At the PBE level, the sodium vanadium sulfide NaV2S4 (space group P2/m) shows a mean distance from the V site to its 6 nearest neighbours of 2.379 Å.